| Formula | Space group | Case | Theory | Remark | Result |
|---|---|---|---|---|---|
| Cu2 S3 Si1(100) surface | Cmc2₁ | 5.4 Å thick layer | mBEEF | - | ionization potential 5.46 eV |
| Br6 K2 Ru1(110) surface | C2/m | 11.7 Å thick layer | HSE06 | - | specific surface energy 0.05 J m-2 |
| In2 Pd1(010) surface | Fddd | 9.8 Å thick layer | r²SCAN | - | theoretical VBM–CBM gap 0.00 eV |
| ZrTiNi2Ge2 | R3m | - | GGA-PBEsol | - | lowest optical phonon frequency at Γ (imaginary shown as negative) 133.3 cm⁻¹ |
| Mo1 Rh2 | Cmcm | neutral molybdenum vacancy defect (Vac_Mo), 36-atom supercell, Rh-rich conditions | r²SCAN | - | energy of formation 2.70 eV |
| Al2 Ni1 Ru2(110) surface | I4mm | 8.3 Å thick layer | HSE06 | - | theoretical VBM–CBM gap 0.00 eV |
| Mn1 N3 Sr1 Zr1 | P2₁/m | - | GGA-PBEsol | - | min. internuclear distance 1.814 Å |
| Al1 Ga4 P1 Sb4 | Imm2 | - | PET-OMAD-S (machine-learned potential) | - | lowest optical phonon frequency at Γ (imaginary shown as negative) 44.29 cm⁻¹ |
| Au3 Ca2 Sn2 | C2/m | neutral tin vacancy defect (Vac_Sn) (11-fold site), pure-element reservoirs, 42-atom supercell | N12 | doubtful: it includes the strain energy of another functional's geometry | energy of formation 2.24 eV |
| Cs1 H2 O2 P1(010) surface | Pnma | 9.9 Å thick layer | v2-sregTM | - | conduction band minimum below the vacuum level 0.63 eV |
| Ag1 O6 Sr2 W1 | C2/m | calcium incorporated on the strontium sublattice (Ca_Sr), on 1 of 6 sublattice sites | GGA-PBEsol | - | N(E) within ~0.4 eV of EF 0.227 states/eV per atom |
| In2HfCl2Br4 | C2/m | (001) surface, 11.9 Å film | HSE06 | - | ionization potential 7.00 eV |
| Hf1 Ni1 Ru1 Si2(100) surface | I-4m2 | 3.8 Å thick layer | LDA | - | work function Φ 4.62 eV |
| Gd1 Si1 | - | (010)-oriented film, thickness ~8 Å, Zr replacing the outermost Gd atoms | GGA-PBEsol | - | N(E) within ~0.2 eV of EF 0.627 states/eV per atom; degree of spin polarisation around EF -6.21 %; maximum local spin moment 7.026 μB |
| Ga4Al2P3As3 | Pm | Pb substituting for Al (next to 2 As and 2 P), 1 in 4 | HSE06 | - | theoretical width of the largest electronic gap close to EF 0.620 eV; theoretical HOMO-LUMO gap 0.000 eV |
| ScRh2Pt2In3 | Cm | - | r2SCAN+SOC | doubtful: the cells may differ in a second way, such as a distortion that only some of them made, so their differences needn't come from the stated change | N(E) within ~0.4 eV of EF 0.371 states/eV per atom |